Crystal; Symmetry; System; Theory; Remark; Result
excess Rh atom in non-crystalline La₂O₃; -; net charge +2, Fermi energy at midgap, cell average over ground-state sites; PBEsol on r²SCAN geometries; "not checked against measurements; a learned potential made the glass; the glass settled further in some cells"; "solution energy (against bulk Rh) 1.87 eV; solution energy (against a free Rh atom) -4.81 eV"
cubic calcium fluoride CaF₂; Fm3̄m; O_F-Fᵢ associate, charge 0, C3v symmetry, atom: the defect's O, with 1 F and 4 Ca as neighbours; r2SCAN; "the ground state's spin is unsure; the defect has a further local mode, which wasn't calculated"; "single-atom (Einstein) wavenumber (stiffest axis, with all other atoms held) 672 cm-1; single-atom (Einstein) wavenumber (middle axis, with all other atoms held) 292 cm-1; single-atom (Einstein) wavenumber (softest axis, with all other atoms held) 291 cm-1"
polar o-HfO₂ (011) (bulk Pmn2_1, free-standing slab, 5 cation layers); -; orientation indexed to a 3.4 × 5.1 × 3.8 Å cell, 1 HF taken up at each surface in every 43 Å² lateral cell, face naming from the as-cut polarization; r²SCAN+rVV10; "not checked against measurements; the film left that phase as it relaxed, and what it became depends on the search"; "change from the bulk in the spacing between cation layers 1 and 2 (counted from the polarization's positive face) 3.2 %; change from the bulk in the spacing between cation layers 2 and 3 (counted from the polarization's positive face) 3.5 %; change from the bulk in the spacing between cation layers 3 and 4 (counted from the polarization's positive face) 3.7 %; change from the bulk in the spacing between cation layers 4 and 5 (counted from the polarization's positive face) 3.5 %"
zinc-blende-type ZnO alloyed with Ca at a cation fraction of 41.7%; -; zero pressure, one Zn₂₈Ca₂₀O₄₈ SQS; PBEsol; not checked against measurements; energy relative to the wurtzite phase 41.6 meV per formula unit
one Cl atom on free-standing monolayer h-BN with a single B vacancy whose 3 rim atoms are replaced by O; -; -; r²SCAN+rVV10; "r2SCAN+rVV10 missed the one such barrier measured; bonds of the sheet break open"; "energy relative to the free atom (at the transition state for passing through) 2.83 eV; energy relative to ½ Cl2 (at the transition state for passing through) 4.12 eV; energy relative to an adatom on the pristine sheet (at the transition state for passing through) 3.47 eV"
interstitial H atom in the vicinity of the a-La₂O₃/a-SiO₂ interface; -; on the a-SiO₂ side, 2.4 Å from interface 1, bonds: 1 O at charge +1, 1 Si at charge -1; HSE06; "one site in one model; a metastable level; includes a wider rearrangement of the stack; not converged with the cell's size; this method missed its lab check"; "transition level above valence band of amorphous La2O3 (0/-1) 1.62 eV; transition level below conduction band of amorphous La2O3 (0/-1) 3.10 eV; transition level above valence band of amorphous SiO2 (0/-1) 3.65 eV; transition level below conduction band of amorphous SiO2 (0/-1) 3.82 eV"
anatase TiO₂; I4₁/amd; point defect Mn_Ti, total magnetic moment 3 μB for q = 0 and 4 μB for q = -1; DD-r²SCAN + one-dimensional multiphonon theory with HSE06 coupling; "the host also self-traps holes; other routes probably dominate; such values missed their lab check badly, and real capture can be far faster"; direct multiphonon capture cross-section at 300 K (hole capture at charge -1) 1e-20 cm²
hydroxylated α-Al2O3(1-102), with 4.1 terminal OH and 4.1 bridging OH per nm², after replacing 5.8 OH per nm² by F; -; 1.22 nm² slab cell; r²SCAN+rVV10; "a rebuilt layer, which a real surface needn't reach; from a provisional projection; the starting surface has a lower form"; "mean ICOHP of the intact back bonds to O before the modification (surface Al bonded to 1 F of the added atoms) -4.54 eV; mean ICOHP of the intact back bonds to O after the modification (surface Al bonded to 1 F of the added atoms) -4.99 eV"